First-principles data

At the r2SCAN level, HfGa$_2$Ge in I4/mmm shows a plasma frequency of 6.49 eV, a rms Fermi velocity of 6.91 ×10⁵ m/s, a resistivity times mean free path of 8.82 ×10⁻¹⁶ Ω m², a lowest plasma frequency of 6.24 eV, a highest plasma frequency of 6.96 eV and a resistivity times mean free path along best axis of 7.32 ×10⁻¹⁶ Ω m².
According to r2SCAN, NbVMn2 in P4/mmm has a plasma frequency of 5.45 eV, a rms Fermi velocity of 4.69 ×10⁵ m/s, a resistivity times mean free path of 8.41 ×10⁻¹⁶ Ω m², a lowest plasma frequency of 5.26 eV, a highest plasma frequency of 5.53 eV and a resistivity times mean free path along best axis of 8.05 ×10⁻¹⁶ Ω m².
According to r2SCAN, Nb$_2$MoRu$_5$B$_2$ in P4/mbm has a plasma frequency of 3.51 eV, a rms Fermi velocity of 4.68 ×10⁵ m/s, a resistivity times mean free path of 19.3 ×10⁻¹⁶ Ω m², a lowest plasma frequency of 1.28 eV, a highest plasma frequency of 5.80 eV and a resistivity times mean free path along best axis of 7.16 ×10⁻¹⁶ Ω m².
At the r2SCAN level, La$_3$Sn$_7$ in Cmmm shows a plasma frequency of 3.43 eV, a rms Fermi velocity of 5.40 ×10⁵ m/s, a resistivity times mean free path of 25.2 ×10⁻¹⁶ Ω m², a lowest plasma frequency of 2.82 eV, a highest plasma frequency of 3.92 eV and a resistivity times mean free path along best axis of 21.0 ×10⁻¹⁶ Ω m².
According to r2SCAN+rVV10, Na2Sn3Te6 in C2/m has a plasma frequency of 3.05 eV, a rms Fermi velocity of 5.37 ×10⁵ m/s, a resistivity times mean free path of 30.5 ×10⁻¹⁶ Ω m², a lowest plasma frequency of 1.82 eV, a highest plasma frequency of 3.51 eV and a resistivity times mean free path along best axis of 23.5 ×10⁻¹⁶ Ω m².
According to r2SCAN, La$_3$Co$_2$Ni$_7$ in R$\bar{3}$m has a plasma frequency of 1.77 eV, a rms Fermi velocity of 1.41 ×10⁵ m/s, a resistivity times mean free path of 24.7 ×10⁻¹⁶ Ω m², a lowest plasma frequency of 1.17 eV, a highest plasma frequency of 2.00 eV and a resistivity times mean free path along best axis of 19.5 ×10⁻¹⁶ Ω m².
At the r2SCAN level, CrNi$_6$Rh$_2$ in C2/m shows a plasma frequency of 4.50 eV, a rms Fermi velocity of 2.99 ×10⁵ m/s, a resistivity times mean free path of 8.38 ×10⁻¹⁶ Ω m², a lowest plasma frequency of 4.01 eV, a highest plasma frequency of 4.92 eV and a resistivity times mean free path along best axis of 7.15 ×10⁻¹⁶ Ω m².
According to r2SCAN, ZrFeAl$_4$ in Pmma has a plasma frequency of 2.39 eV, a rms Fermi velocity of 3.12 ×10⁵ m/s, a resistivity times mean free path of 29.3 ×10⁻¹⁶ Ω m², a lowest plasma frequency of 1.69 eV, a highest plasma frequency of 2.76 eV and a resistivity times mean free path along best axis of 23.4 ×10⁻¹⁶ Ω m².
At the r2SCAN level, Ta$_2$Nb$_3$Al in Cmmm shows a plasma frequency of 4.44 eV, a rms Fermi velocity of 3.59 ×10⁵ m/s, a resistivity times mean free path of 9.88 ×10⁻¹⁶ Ω m², a lowest plasma frequency of 3.63 eV, a highest plasma frequency of 5.43 eV and a resistivity times mean free path along best axis of 6.89 ×10⁻¹⁶ Ω m².
According to r2SCAN, BaPt2ZnIn in I-4m2 has a plasma frequency of 5.19 eV, a rms Fermi velocity of 7.23 ×10⁵ m/s, a resistivity times mean free path of 13.8 ×10⁻¹⁶ Ω m², a lowest plasma frequency of 4.91 eV, a highest plasma frequency of 5.32 eV and a resistivity times mean free path along best axis of 12.7 ×10⁻¹⁶ Ω m².
According to r2SCAN, Sc$_4$ZrRu in P4/mmm has a plasma frequency of 2.97 eV, a rms Fermi velocity of 2.87 ×10⁵ m/s, a resistivity times mean free path of 17.2 ×10⁻¹⁶ Ω m², a lowest plasma frequency of 2.36 eV, a highest plasma frequency of 3.23 eV and a resistivity times mean free path along best axis of 14.4 ×10⁻¹⁶ Ω m².
According to r2SCAN, NbRu$_2$Au in P4/mmm has a plasma frequency of 5.47 eV, a rms Fermi velocity of 5.77 ×10⁵ m/s, a resistivity times mean free path of 10.2 ×10⁻¹⁶ Ω m², a lowest plasma frequency of 4.84 eV, a highest plasma frequency of 5.76 eV and a resistivity times mean free path along best axis of 9.11 ×10⁻¹⁶ Ω m².
At the r2SCAN level, Y$_2$MnIr$_4$Si$_3$ in P$\bar{4}$m2 shows a plasma frequency of 2.06 eV, a rms Fermi velocity of 2.48 ×10⁵ m/s, a resistivity times mean free path of 35.2 ×10⁻¹⁶ Ω m², a lowest plasma frequency of 1.81 eV, a highest plasma frequency of 2.18 eV and a resistivity times mean free path along best axis of 33.1 ×10⁻¹⁶ Ω m².
At the r2SCAN level, Nb$_5$Ni in Cmmm shows a plasma frequency of 3.99 eV, a rms Fermi velocity of 3.57 ×10⁵ m/s, a resistivity times mean free path of 12.2 ×10⁻¹⁶ Ω m², a lowest plasma frequency of 3.52 eV, a highest plasma frequency of 4.70 eV and a resistivity times mean free path along best axis of 9.26 ×10⁻¹⁶ Ω m².
According to r2SCAN, ErRh2B2C in I4/mmm, tetragonal has a plasma frequency of 4.69 eV, a rms Fermi velocity of 5.53 ×10⁵ m/s, a resistivity times mean free path of 13.6 ×10⁻¹⁶ Ω m², a lowest plasma frequency of 4.38 eV, a highest plasma frequency of 4.83 eV and a resistivity times mean free path along best axis of 13.0 ×10⁻¹⁶ Ω m².
According to r2SCAN, Rh$_5$Ga$_2$P in Pbam has a plasma frequency of 2.83 eV, a rms Fermi velocity of 2.69 ×10⁵ m/s, a resistivity times mean free path of 17.9 ×10⁻¹⁶ Ω m², a lowest plasma frequency of 2.29 eV, a highest plasma frequency of 3.32 eV and a resistivity times mean free path along best axis of 13.8 ×10⁻¹⁶ Ω m².
According to r2SCAN, Tm$_2$Ni$_{12}$P$_7$ in P$\bar{6}$ has a plasma frequency of 1.89 eV, a rms Fermi velocity of 1.84 ×10⁵ m/s, a resistivity times mean free path of 28.7 ×10⁻¹⁶ Ω m², a lowest plasma frequency of 1.16 eV, a highest plasma frequency of 2.83 eV and a resistivity times mean free path along best axis of 14.0 ×10⁻¹⁶ Ω m².
At the r2SCAN+rVV10 level, La3P2Se in Immm shows a plasma frequency of 3.68 eV, a rms Fermi velocity of 6.96 ×10⁵ m/s, a resistivity times mean free path of 25.6 ×10⁻¹⁶ Ω m², a lowest plasma frequency of 3.45 eV, a highest plasma frequency of 3.84 eV and a resistivity times mean free path along best axis of 23.9 ×10⁻¹⁶ Ω m².
According to r2SCAN, ScCrSi in Pnma has a plasma frequency of 1.88 eV, a rms Fermi velocity of 2.70 ×10⁵ m/s, a resistivity times mean free path of 38.3 ×10⁻¹⁶ Ω m², a lowest plasma frequency of 1.33 eV, a highest plasma frequency of 2.49 eV and a resistivity times mean free path along best axis of 23.2 ×10⁻¹⁶ Ω m².
According to r2SCAN, Mg$_2$Ir in I4/mmm has a plasma frequency of 5.20 eV, a rms Fermi velocity of 7.73 ×10⁵ m/s, a resistivity times mean free path of 14.3 ×10⁻¹⁶ Ω m², a lowest plasma frequency of 4.71 eV, a highest plasma frequency of 6.07 eV and a resistivity times mean free path along best axis of 11.6 ×10⁻¹⁶ Ω m².
According to r2SCAN, L12 LuAl$_3$ in Pm$\bar{3}$m has a plasma frequency of 6.31 eV, a rms Fermi velocity of 10.2 ×10⁵ m/s and a resistivity times mean free path of 13.4 ×10⁻¹⁶ Ω m².
According to r2SCAN+U, NiCmO$_3$ in Pnma has a plasma frequency of 1.87 eV, a rms Fermi velocity of 2.51 ×10⁵ m/s, a resistivity times mean free path of 39.7 ×10⁻¹⁶ Ω m², a lowest plasma frequency of 1.79 eV, a highest plasma frequency of 2.01 eV and a resistivity times mean free path along best axis of 37.1 ×10⁻¹⁶ Ω m².
According to r2SCAN, HfCoIn in Cmcm has a plasma frequency of 4.30 eV, a rms Fermi velocity of 6.01 ×10⁵ m/s, a resistivity times mean free path of 16.9 ×10⁻¹⁶ Ω m², a lowest plasma frequency of 2.44 eV, a highest plasma frequency of 5.30 eV and a resistivity times mean free path along best axis of 13.1 ×10⁻¹⁶ Ω m².
According to r2SCAN, ScVFe in Imma has a plasma frequency of 2.81 eV, a rms Fermi velocity of 3.11 ×10⁵ m/s, a resistivity times mean free path of 21.2 ×10⁻¹⁶ Ω m², a lowest plasma frequency of 2.59 eV, a highest plasma frequency of 2.93 eV and a resistivity times mean free path along best axis of 18.9 ×10⁻¹⁶ Ω m².